{"compound": "amorphous HfO2 with a surface OH density of 6.7 nm⁻²", "system": "F atom (bonded to Ta, and to Hf of the surface; F-Ta 2.05 Å, F-surface Hf 2.15 Å) of intact adsorbed TaF5, coverage 0.84 per nm²", "method": "PBEsol ΔSCF on r²SCAN+rVV10 geometries", "remark": "not checked against measurements; one small patch, and a learned potential made the glass", "core-level F 1s binding-energy shift (relative to F bonded to Ta in gaseous TaF5, a mean over 5 such atoms) [eV]": -2.75}
{"compound": "GaAs (gallium arsenide)", "system": "defect pair of Sn replacing Ga and an As vacancy defect, charge 0", "method": "r2SCAN", "remark": "the vacancy's electrons may be shared out unevenly", "Bader charge of Ga (mean over 2 atoms 2.7 Å from the defect's centre) [e]": 0.46, "Bader charge of Ga (one atom 3.2 Å from the defect's centre) [e]": 0.60, "Bader charge of As (mean over 3 atoms 3.3 Å from the defect's centre) [e]": -0.70, "Bader charge of As (mean over 2 atoms 3.8 Å from the defect's centre) [e]": -0.64, "Bader charge of As (mean over 4 atoms 4.1 Å from the defect's centre) [e]": -0.66, "Bader charge of Ga (mean over 2 atoms 4.2 Å from the defect's centre) [e]": 0.66}
{"compound": "PbTiO3 perovskite", "system": "(110) film at 0% biaxial strain, space group P1, pseudocubic axes a ≤ b", "method": "PBEsol on r²SCAN+rVV10 geometries", "remark": "not checked against measurements", "mean Born effective charge of O along a [e]": -3.37, "mean Born effective charge of O along b [e]": -2.97, "mean Born effective charge of O along c [e]": -3.22}
{"compound": "hydrogen-terminated 4H-SiC(0001) with one Si-H bond per top-layer Si atom", "system": "etch step (*C)3Si• + SF4(g) → (*C)3SiF + SF3(g) (the dangling bond taking F from SF4), 0.98 nm² cell", "method": "r²SCAN+rVV10", "remark": "on the hexagonally stacked one of this polytype's two terraces", "highest occupied level of the slab (before the step, relative to vacuum) [eV]": -5.37, "lowest unoccupied level of the slab (before the step, relative to vacuum) [eV]": -3.63, "change in the cell's outward dipole (at the transition state, from the surface before the step) [e Å]": 0.00}
{"compound": "gallium zinc oxide (amorphous, 1 Ga per 2 Zn)", "system": "O atom (bonded to 1 Ga and 2 Zn at 1.84 to 1.98 Å), defect-free, quenched sample 6", "method": "HSE06 on r²SCAN geometries", "remark": "such values missed their lab check; a learned potential made the glass", "quadrupole coupling C_Q of ¹⁷O [MHz]": 4.47}
{"compound": "reactant complex of the gas-phase ligand exchange Ru(MeCp)2 + Al(CH3)3 → Ru(MeCp)(CH3) + Al(MeCp)(CH3)2", "system": "singlet", "method": "ωB97X-D3(BJ)", "entropy at 298 K and 1 bar relative to the separated reactants [J/(mol K)]": -180.7, "total Hirshfeld charge on the first reactant's atoms [e]": 0.27}
{"compound": "Ti diffusion along the Σ11 (332)[1-10] symmetric tilt grain boundary in bcc Mo", "method": "PBEsol", "remark": "the same calculation in r2SCAN missed its lab check", "activation energy including any defect formation (along [1-10]) [eV]": 3.20, "activation energy including any defect formation (along [11-3]) [eV]": 2.87, "activation energy in the easiest direction minus the bulk's [eV]": -1.51, "activation energy in the easiest direction minus the bulk's, plus the segregation energy [eV]": -1.41}
{"compound": "MgO (magnesium oxide)", "system": "defect pair of Ga replacing Mg and a Mg vacancy defect, in its lowest form at each charge", "method": "HSE06", "remark": "the supercell may bias an open shell's anisotropy; not checked against measurements", "lowest principal value of the elastic dipole (positive if it expands the crystal) (charge 0) [eV]": -2.2, "middle principal value of the elastic dipole (positive if it expands the crystal) (charge 0) [eV]": 1.0, "highest principal value of the elastic dipole (positive if it expands the crystal) (charge 0) [eV]": 1.0}
{"compound": "Al4Sb3As", "space_group": "P-43m", "system": "interstitial Cu, an ordered alloy", "method": "r²SCAN+rVV10", "Bader charge of the Cu atom (defect charge +1) [e]": -0.09, "Bader charge of the Cu atom (defect charge 0) [e]": -0.08}
{"compound": "LuCu2", "space_group": "Imma", "method": "RPBE", "lattice constant a [Å]": 4.2979, "lattice constant b [Å]": 6.7483, "lattice constant c [Å]": 7.3675}
{"compound": "Zn-doped Σ9 (114)[1-10] symmetric tilt grain boundary of fcc Cu", "system": "most stable site, one solute atom per 1.08 nm²", "method": "r2SCAN", "shortest Zn-Cu distance from the solute [Å]": 2.55, "Bader charge of the Zn solute [e]": 0.28, "Voronoi volume of the Zn solute [Å³]": 12.9}
{"compound": "reactant adduct in the vapor-phase protolysis step Al(CH3)F2 + HF → AlF3 + CH4", "system": "singlet", "method": "ωB97M-V//ωB97X-D3(BJ)", "remark": "not checked against measurements", "enthalpy at 298 K relative to the separated reactants [kJ/mol]": -54.2}
{"compound": "Si0.5Ge0.5(100)-(2×1), with one Cl on each dimer atom", "system": "etch step (*Ge)(*Si)(*SiCl)GeCl + Cl(g) → (*Ge)(*SiCl)GeCl2 + *Si• (Cl• breaking the Ge-Si back bond, from the Ge side), at a site where one Ge atom starts bonded to Cl at 2.16, Si at 2.41, Si at 2.47, Ge at 2.44 Å, 1.22 nm² cell", "method": "HSE06-D3(BJ)//r²SCAN+rVV10 with a ωB97M-V cluster correction", "remark": "not checked against measurements; its electronic state is in doubt; one random arrangement of the alloy; other bonds change too; without the halogen atom's spin-orbit coupling", "reaction energy (from the separated reactants to the product) [eV]": -1.11}
{"compound": "gallium zinc oxide (amorphous, 5 Ga per 1 Zn)", "system": "Ga atom (neighbours O at 1.88, 1.88 and 1.94 Å; H at 1.61 and 2.03 Å; nearest metal Ga at 3.00 Å; 1.61 Å from the defect) at an O vacancy holding two H (charge +1; as two H on metals; the missing O was bonded to 2 Ga and 1 Zn; nearest metals Ga at 1.8 Å, Ga at 2.2 Å, Zn at 2.3 Å, Ga at 2.9 Å and Ga at 3.2 Å)", "method": "r2SCAN", "remark": "a learned potential made the glass; the structure isn't a minimum in HSE06; this method's Ga and In couplings were 30 to 70% too small in two measured radicals; the isotropic part lacks core polarization; this form is never the stable one in HSE06", "isotropic ⁶⁹Ga hyperfine coupling [MHz]": -187, "principal ⁶⁹Ga hyperfine value (smallest in size) [MHz]": -160, "principal ⁶⁹Ga hyperfine value (middle in size) [MHz]": -197, "principal ⁶⁹Ga hyperfine value (largest in size) [MHz]": -204}
{"compound": "the reaction cyclo[C(CH2C)CHCHCHCH]* → CHCHCHCHCCH2C* on Ir(100)", "method": "harmonic transition-state theory on RPBE//rev-vdW-DF2", "log10 of the forward rate constant in s⁻¹ (200 °C)": 1.3, "log10 of the forward rate constant in s⁻¹ (300 °C)": 3.3, "log10 of the forward rate constant in s⁻¹ (400 °C)": 4.8, "log10 of the backward rate constant in s⁻¹ (300 °C)": 6.7}
{"compound": "gaseous SnH2Br", "system": "name: bromodihydridotin", "method": "binary-encounter-Bethe (BEB) theory on G0W0 levels//ωB97X-D3(BJ)", "remark": "not checked against measurements", "electron-impact ionization rate coefficient (Maxwellian electrons, kT = 2 eV) [m³/s]": 4.7e-16, "electron-impact ionization rate coefficient (Maxwellian electrons, kT = 3 eV) [m³/s]": 3.4e-15, "electron-impact ionization rate coefficient (Maxwellian electrons, kT = 5 eV) [m³/s]": 1.9e-14, "electron-impact ionization rate coefficient (Maxwellian electrons, kT = 10 eV) [m³/s]": 8.6e-14}
{"compound": "Ti_Hf point defect in a-HfO2 sandwiched by Ru(0001) contacts", "system": "2.8 Å from the electrode's outer plane at interface 1, at a site bonded to 5 O + 3 Ru, 10.5×10¹³ per cm²", "method": "r2SCAN", "remark": "one site in one model; includes a wider rearrangement of the stack; not checked against measurements", "formation energy at the electrode's Fermi level (against hcp Ti and hcp Hf) [eV]": 1.07}
{"compound": "ZnO (zinc oxide)", "system": "defect pair of Al replacing Zn and Cu replacing Zn, charge 0, atom: Al with 4 O at 1.75 to 1.80 Å, part of the defect", "method": "r2SCAN", "Bader charge of Al (ground state) [e]": 2.47}
{"compound": "first intermediate in the aqueous oxidation of the Si-Si bond of Si(SiH3)F2-SiH3 (a cluster model of silicon) by HO2⁻", "system": "1 further explicit water, etchant at 1 mol/L, multistep oxidation; at this point: adduct", "method": "B3LYP-D4/C-PCM", "Si-Si distance (bond to the leaving group) [Å]": 2.348, "Si-O distance (new bond) [Å]": 2.125, "angle between the new bond and the bond to the leaving group [degrees]": 87}
{"compound": "α-alumina", "system": "defect pair of F replacing O and Ge replacing Al, charge -1, spin 1/2, about C1 symmetry, nucleus: O with 3 Al at 1.79 to 1.88 Å, 2.65 Å from the atom with the most spin", "method": "HSE06", "remark": "this charge is never the stable one", "principal ¹⁷O hyperfine value (smallest in size) [MHz]": -32.7, "principal ¹⁷O hyperfine value (middle in size) [MHz]": -32.7, "principal ¹⁷O hyperfine value (largest in size) [MHz]": -47.3, "core-polarization part of the isotropic ¹⁷O hyperfine coupling [MHz]": 3.25}
{"compound": "acetylacetone (enol) adsorbed on bare monoclinic ZrO2(001)", "system": "coverage 0.93 per nm², reacted: split into C5H7O2 (on Zr) and H (on O), 1 O-H bond opened", "method": "RPBE-D3//r²SCAN+rVV10", "remark": "the surface is metastable, as it has a lower form; other products may be lower", "reactive adsorption energy from the gas (negative if exothermic) [eV]": -2.91}
{"compound": "β-Si3N4(0001) functionalized with NH2 at 6.0/nm² and NH at 6.0/nm²", "system": "band of the N-H stretch of NH bonded to two Si (one mode per cell) at the reacting site before the step N-HfCl(NH2)2* + NH3 → N-Hf(NH2)3* + HCl (earlier: HfCl4 binds at N-H and loses Cl as HCl, then NH3 replaces the grafted group's Cl with NH2, releasing HCl (twice)), 1.5 nm² cell", "method": "r²SCAN+rVV10", "remark": "not checked against measurements", "infrared intensity (per cell, field normal to the surface) [km/mol]": 20}
{"compound": "t-ZrO2:Ga (P42/nmc) with 12.5% Ga on the cation sublattice and 3.12% charge-compensating V_O on the O sublattice", "system": "clamped to the polar phase's (001) plane at 0% biaxial strain, in its own lowest orientation, one quasi-random Zr28Ga4O62 cell", "method": "PBEsol", "remark": "the same calculation in r2SCAN+rVV10 missed its lab check; the polar phase is strongly distorted; the tetragonal cell is distorted, and is tetragonal only on average", "energy relative to the polar Pca21 film [meV per formula unit]": -20.5}
{"compound": "an O vacancy with 2 N in place of 2 O beside it near the interface of amorphous SiO2 on amorphous InGaZnO4 (model 2)", "system": "2.3 Å into the amorphous InGaZnO4 from interface 1", "method": "TASK", "remark": "one site in one model; the glass itself may hold the carrier; involves a charge at which two N have bonded as N2 or its anion; the defect moves or rebonds away from this site; an unsure charge correction; its depth differs with its charge; the same calculation in HSE06 missed its lab check", "transition level above valence band of amorphous InGaZnO4 (+6/+5) [eV]": 1.48}
{"compound": "O on C's site with added H near the interface of nitrided SiO2 on the polar faces of 4H-SiC", "system": "3.3 Å into the 4H-SiC from interface 1, the Si face, (0001), of 4H-SiC against nitrided SiO2", "method": "r2SCAN", "remark": "one site in one model; the same calculation in HSE06 missed its lab check", "transition level above valence band of 4H-SiC (+1/0) [eV]": 2.38}
{"compound": "amorphous indium gallium zinc oxide with an atomic ratio of In:Ga:Zn = 3:1:2", "system": "O atom (bonded to 3 In and 1 Ga; 3.00 Å from the defect) at an O vacancy with one H 2.8 Å away (charge -1; as H on metal; the missing O was bonded to 2 In, 1 Ga and 1 Zn; the metals nearest to the vacant site are In at 1.5 Å, In at 2.1 Å, Zn at 2.2 Å, Ga at 2.2 Å and Ga at 3.4 Å)", "method": "r2SCAN", "remark": "not checked against measurements; a learned potential made the glass; metals trap two of the electrons, and in HSE06 such forms are almost never as stable as charge +1; without the cell's charged background, about 0.2 eV higher per unit of positive charge; with the core hole its sign may differ", "initial-state O 1s binding-energy shift (relative to its element's mean in the defect-free film) [eV]": -0.12, "initial-state O 1s binding-energy shift (relative to the same atom without the defect) [eV]": 0.09}
{"compound": "bixbyite indium oxide", "system": "As replacing O, charge +3, As relaxed off the site, like an interstitial beside a vacancy", "method": "HSE06", "distance from As to In (the 2nd nearest In among the neighbors of As and of its starting site) [Å]": 2.83, "stretching force constant between As and In (the 2nd nearest In among the neighbors of As and of its starting site) [eV/Å²]": 3.8, "distance from As to In (the 3rd nearest In among the neighbors of As and of its starting site) [Å]": 3.45, "stretching force constant between As and In (the 3rd nearest In among the neighbors of As and of its starting site) [eV/Å²]": 0.9, "distance from As to In (the 4th nearest In among the neighbors of As and of its starting site) [Å]": 3.78, "stretching force constant between As and In (the 4th nearest In among the neighbors of As and of its starting site) [eV/Å²]": 0.6}
{"compound": "decomposition of surface-bound OC(O)CHC(O)O to surface-bound OC(O)CHCO and oxygen adatom on Pt(111)", "method": "rev-vdW-DF2", "remark": "this method missed its lab check", "activation barrier from the adsorbed reactant [eV]": 0.98}
{"compound": "amorphous InGaZnO4 surface with 6.9 OH groups per nm²", "system": "band of the Ti-O stretch of O bonded to Ga and Ti (one mode per cell) at the reacting site after the step O-H* + TiCl4 → O-TiCl3* + HCl, 1.2 nm² cell", "method": "PBEsol", "remark": "such values missed their lab check in r2SCAN+rVV10; one small patch, and a learned potential made the glass; the product may have lower forms", "harmonic wavenumber [cm-1]": 852}
{"compound": "gas-phase ligand exchange RuOF4 + HN(CH3)2 → RuO(N(CH3)2)F3 + HF", "method": "CCSD(T)//ωB97X-D3(BJ)", "remark": "the same calculation in ωB97M-V missed its lab check on activation energies; its basis overbinds saddles with such heavy atoms, so the barrier is probably too low", "activation enthalpy at 298 K (from separated reactants, singlet path) [kJ/mol]": -78.1}
{"compound": "amorphous indium gallium zinc oxide with an atomic ratio of In:Ga:Zn = 5:1:6", "system": "In atom (bonded to 5 O; 3.16 Å from the defect) at interstitial H (charge -1; as a hydroxyl; nearest metals Zn at 2.3 Å, Zn at 2.4 Å, Zn at 2.5 Å, In at 2.9 Å and Zn at 2.9 Å)", "method": "r2SCAN", "remark": "not checked against measurements; a learned potential made the glass; it may ionize in a larger cell; metals trap two of the electrons, and in HSE06 such forms are almost never as stable as charge +1; includes a lasting rearrangement of the glass; without the cell's charged background, about 0.2 eV higher per unit of positive charge; with the core hole its sign may differ", "initial-state In 1s binding-energy shift (relative to its element's mean in the defect-free film) [eV]": 0.20, "initial-state In 1s binding-energy shift (relative to the same atom without the defect) [eV]": -0.11}
{"compound": "SiH3N(CH3)2 adsorbed on Si-terminated PtSi(011) (axes b < a < c) precovered with 3.8 CH2CHCH2 per nm²", "system": "1.58 nm² cell", "method": "optB88-vdW//rev-vdW-DF2", "remark": "the same calculation in rev-vdW-DF2 missed its lab check on clean surfaces; it binds differently on the clean surface", "change in adsorption energy from the clean surface (positive if weaker) [eV]": 0.82}